Computed values

Heusler TiFe2Sn
functional: rSCAN
remark: doubtful: the run may have ended in a false, metastable or unconverged electronic or spin state
E_form: -0.10 eV per atom

CaZnSn [C2/m]
functional: DFT (PBEsol)
bulk elastic modulus: 51 GPa

PtZr2S3Se3 [#156]
functional: optB88-vdW
remark: doubtful: it includes the strain energy of another functional's geometry
E_form: -1.21 eV per atom

Tl2HSeBr [#11], +2.4% (001) biaxial strain
functional: r2SCAN meta-GGA
E(ε) − E(0): 1.759 meV/atom
mean in-plane stress (negative in compression): 0.395 GPa

SrLiBi [I41md]
functional: PET-OMat-S (machine-learned potential)
lowest optical-branch frequency at the BZ center (negative for an imaginary mode): 44.38 cm-1

Ta5Fe [#123], +1.2% (100) biaxial strain
functional: r²SCAN+rVV10
total magnetic moment per atom: 0.10 μ_B/atom

V10NiPt [#2]
functional: DFT (PBEsol)
remark: doubtful: the cell and its end members may not have kept one structure
formation energy referenced to the C2/m phases of V5Pt and V5Ni: -1.411 meV/atom

B3PAsSb [#156], P = 8 GPa
functional: N12
lowest optical-branch frequency at the BZ center (negative for an imaginary mode): 103.1 cm-1